r2SCAN on r2SCAN+rVV10 geometries gives a freestanding Hf0.5Zr0.5O2 membrane with (001) faces and 6 cation layers, derived from the monoclinic P21/c polymorph (layer-ordered Hf/Zr, (2×1) surface cell, no adsorbates, 2 La on Hf sites with 1 O vacancy per 53 Å² cell, dopants in the first cation layer on the face with the lower pre-doping vacuum level) (remark: the same calculation in r2SCAN+rVV10 missed its lab check; includes a lasting rearrangement of the host) a segregation energy relative to the film center (negative if favorable) of -1.267 eV per La.
HISS gives O_i near the SiO2/4H-SiC interface, polar (0001) and (000-1) faces (0.3 Å into the 4H-SiC from interface 1, the Si face, (0001), of 4H-SiC against SiO2, bonded to 1 C + 1 Si at charge 0, bonded to 2 Si at charge -2, Fermi level at the VBM of 4H-SiC, against O2 molecules) (remark: one site in one model; not checked against measurements) a formation energy (q = 0) of -1.02 eV.
rev-vdW-DF2 with spin-orbit coupling gives 2L WSSe (SeWS–SWSe, AbA BcB stacking) (-4% in-plane biaxial strain, sites labeled bottom to top, uppercase for anions and lowercase for cations) (remark: not checked against measurements) a splitting between the two highest valence bands at K of 62 meV and an atom-averaged electrostatic potential of the upper layer minus that of the lower layer of -57.3 mV.
rev-vdW-DF2 gives H2O adsorbed on the MeCp-precovered Ru(0001) surface (1.9 MeCp/nm²) (supercell area of 1.59 nm²) a nearest-neighbour O_ads–Ru_surf distance of 2.36 Å and an O–H bond distance in the adsorbate of 0.98 Å.
r2SCAN+rVV10 gives a monolayer of Ga2SeTe2 adopting the α-In2Se3 structure, layer sequence Te–Ga–Se–Ga–Te from top to bottom (polar initial geometry, 4-coordinated metal lower and 6-coordinated metal upper, then relaxed) (remark: not checked against measurements; the polar form has no barrier to reversal; another form is lower than the polar one) a VBM energy at 0.09 of the Γ→M path referenced to the vacuum level above of -5.668 eV and a M-valley conduction band edge E_c relative to the vacuum level on the upper side of -4.799 eV.
hybrid DFT (HSE06) gives a Re_As center in monoclinic arsenic selenide [P21/c] (4e Wyckoff site, 3 Se neighbours, mean distance 2.43 Å) (remark: a lower state may be missing; a charge may not be stable) a maximum stable charge state, q_max of 2 e.
HSE06 on r2SCAN geometries gives an O atom (bonded to 3 In; 3.08 Å from the defect) at interstitial H (charge -1; as H on metal; nearest metals In at 1.8 Å, In at 2.0 Å, Ga at 2.9 Å, In at 3.1 Å and In at 3.3 Å) in a-InGaO (In:Ga = 3:1) (remark: such values missed their lab check; a learned potential made the glass; usually not the lowest form at this charge) a ¹⁷O quadrupolar coupling constant C_Q of 5.52 MHz.
rev-vdW-DF2 predicts that the reaction tmeda* → CH3N(CH2)CH2CH2N(CH3)CH3* + H* on Al-terminated Ni2Al3(10-11) (tmeda: tetramethylethylenediamine) has a d_TS(C-H), breaking bond of 1.52 Å, a magnitude of the TS imaginary frequency with the slab atoms held fixed of 1392 cm⁻¹, a net atomic Bader charges summed over the adsorbate in the transition state of -1.00 e and a ZPE correction to E_a,fwd of -0.23 eV.
ωB97M-V/SMD//B3LYP-D4 gives the third transition state in the aqueous cleavage of the Si-N bond of Si(SiH3)2(NH2)-NHSiH3 (a cluster model of silicon-rich nitride) by water (3 further explicit waters, in pure water, associative path; at this point: Si-N breaks and H transfer) a WBI(Si–N_leaving) of 0.22, an IAO charge on the central Si atom of 0.96 e and a net atomic charge of the leaving N from IAO population analysis of -0.97 e.
DFT (r2SCAN) gives an O atom (bonded to 2 Ga and 1 Zn; 3.79 Å from the defect) at interstitial H (charge -1; as a hydroxyl; nearest metals Zn at 2.3 Å, Zn at 2.4 Å, Zn at 2.4 Å, Zn at 2.7 Å and Ga at 2.9 Å) in amorphous Ga-Zn oxide (Ga:Zn = 1:2) (remark: not checked against measurements; a learned potential made the glass; it may ionize in a larger cell; metals trap two of the electrons, and in HSE06 such forms are almost never as stable as charge +1; includes a lasting rearrangement of the glass; without the cell's charged background, about 0.2 eV higher per unit of positive charge; with the core hole its sign may differ) an initial-state oxygen 1s core-electron binding energy minus its mean value in the film without defects of 0.09 eV and an initial-state O 1s core-level binding energy shift relative to the same atom in the defect-free structure of 0.22 eV.
DD-r2SCAN gives Be_Ga–Al_Ga in hexagonal gallium(III) nitride (total magnetization (μB): 1 for q = 0, 0 for q = -1) (remark: such barriers missed their lab check, and real ones can be far lower) a classical electron-capture energy barrier from the crossing of the configuration-coordinate curves, initial charge 0 of 1.58 eV.
r2SCAN+rVV10 gives the H-covered 4H-SiC(000-1) face (H:C = 1:1 in the top layer) after 12.2 H per nm² are replaced by F (0.98 nm² supercell) (remark: a rebuilt layer, which a real surface needn't reach; on the hexagonally stacked one of this polytype's two terraces) a number of broken back bonds per cell of 12.